Simulation summary

Crystal; Space group; System; Method; Result
Al₂Fe₇; P3̄m1; under biaxial strain of +3.6% in the (0001) plane, other dimensions fixed; DFT-PBEsol; lowest zone-center optical phonon frequency (negative if imaginary) 109.5 cm-1
Al₃Rh₂Mn; P4/mmm; +1% equibiaxial strain in (110); DFT-HSE06; lowest zone-center optical phonon frequency (negative if imaginary) 104.3 cm-1
WTeCl₄; P1̄; -; rev-vdW-DF2; lowest zone-center optical phonon frequency (negative if imaginary) 31.36 cm-1
MoWTa₂C₄; Amm2; -; DFT-PBEsol; "lowest zone-center optical phonon frequency (negative if imaginary) 131.8 cm-1; electron-phonon interaction constant lambda 0.768; mean free path le of conduction electrons at room temperature 2.842 nm"